First-principles data

HSEsol predicts that K2MgSiS4 (C2) has a calculated bandgap energy of 4.24 eV. DFT-PBE predicts that CaO2H2 (Pnma) has a calculated bandgap energy of 3.92 eV. DFT-r2SCAN predicts that BaRb3 (#166) has a calculated bandgap energy of 0.00 eV. DFT-r2SCAN predicts that CeLaSb (#139) has a calculated bandgap energy of 0.00 eV. r2SCAN+rVV10 gives Cl6KrTaTl (#216) a calculated bandgap energy of 3.06 eV. DFT-HSE06 gives LiCaSb (F-43m) a calculated bandgap energy of 1.27 eV. DFT-r2SCAN predicts that RuBeAl2 (Fm-3m) has a calculated bandgap energy of 0.00 eV. DFT-HSE06 gives BaSn2IF5 (Pmma) a calculated bandgap energy of 3.32 eV. DFT-HSE06 gives YTh2HO5 (P3m1) a calculated bandgap energy of 5.35 eV. DFT-r2SCAN gives CaIrNi (#74) a calculated bandgap energy of 0.00 eV. DD-r2SCANH with spin-orbit coupling predicts that BeMgTe4Zn2 (#82) has a calculated bandgap energy of 2.94 eV. r2SCAN0 gives Cs2ThCl6 (Fm-3m) a calculated bandgap energy of 7.62 eV.